{"formula": "YScAg₃", "sg": "Cmcm", "xc": "AM05", "remark": "doubtful: it includes the strain energy of another functional's geometry", "E_mix (ref. Sc₂Ag₃ and Y₂Ag₃, both I4/mmm) [meV atom⁻¹]": 13.74}
{"formula": "LuBi2O4Cl", "sg": "P4/mmm", "xc": "PBEsol+D3", "remark": "doubtful: it includes the strain energy of another functional's geometry", "formation energy from the elements [eV atom⁻¹]": -2.12}
{"formula": "Pt₂AgZn", "sg": "P4/mmm", "xc": "PET-OMat-S (machine-learned potential)", "V/N [A^3/atom]": 15.6}
{"formula": "Sr2NiI6", "sg": "C2/m", "xc": "PBEsol+DMFT", "largest screened d-shell local moment in the paramagnetic phase [μB]": 1.901, "largest instantaneous d-electron local moment [μB]": 1.931}
{"formula": "In3Pt2", "sg": "C2/m", "xc": "DFT-PBEsol", "V/N [A^3/atom]": 19.8}
{"formula": "Hg2Ge2P3Sb", "sg": "C2", "xc": "HSEsol", "computed energy band gap [eV]": 0.44}
{"formula": "RuSi₂", "sg": "I4/mcm", "xc": "DFT (LDA)", "density of states within about 0.2 eV of the Fermi energy [states/eV per atom]": 0.437}
{"formula": "CsCl-type strontium monotelluride", "sg": "Pm3̄m", "xc": "hybrid DFT (HSE06)", "remark": "doubtful: it includes the strain energy of another functional's geometry", "formation energy from the elements [eV atom⁻¹]": -1.69}
{"formula": "Br₂ICl", "sg": "C2/m", "case": "(001) biaxial strain, ε = -1.5%", "xc": "rVV10", "remark": "doubtful: it relaxed to a cell whose proportions differ from the given one's by over 8%", "lowest ω_opt(Γ) (< 0 if imaginary) [cm^-1]": 32.47}
{"formula": "CdCu", "sg": "P4/mmm", "xc": "HISS+SOC", "remark": "without LO-TO splitting", "highest-frequency Γ mode without LO–TO splitting [cm^-1]": 164}
{"formula": "TiSe₂ (titanium(IV) selenide)", "sg": "P6₃mc", "case": "(0001) biaxial strain, ε = +0.8%", "xc": "optB88-vdW", "density of states within about 0.2 eV of the Fermi energy [states/eV per atom]": 0.329, "E(ε) − E(0) [meV atom⁻¹]": 1.053, "mean biaxial stress (tension positive) [GPa]": 1.020}
{"formula": "Sc6PtAl2", "sg": "P-62m", "case": "on the lattice of Hf6PtAl2", "xc": "DFT (r2SCAN)", "density of states within about 0.2 eV of the Fermi energy [states/eV per atom]": 1.233}
{"formula": "Ge₂SiC", "sg": "Pmm2", "case": "(001) biaxial strain, ε = +3%", "xc": "DFT (r2SCAN)", "density of states within about 0.2 eV of the Fermi energy [states/eV per atom]": 0.196, "average electron speed at the Fermi level [10⁵ m/s]": 9.109, "Drude plasma energy ħω_p averaged over directions [eV]": 5.363, "ρ × λ (directional average) [10⁻¹⁶ Ω m²]": 17.30}
{"formula": "Rb₄OSe", "sg": "P4/mmm", "xc": "DFT (r2SCAN)", "formation energy from the elements [eV atom⁻¹]": -1.09}
{"formula": "ordered Na₀.₅Li₀.₅GaTe₂", "sg": "I4̄", "xc": "PET-OMAD-S+D3(BJ) (machine-learned potential)", "lowest ω_opt(Γ) (< 0 if imaginary) [cm^-1]": 17.45}
{"formula": "InAuNiSn", "sg": "P3m1", "case": "under biaxial strain of +1.5% in the (112̄0) plane, other dimensions fixed", "xc": "DFT-PBEsol", "electrical resistivity at 300 K [μΩ cm]": 9.5}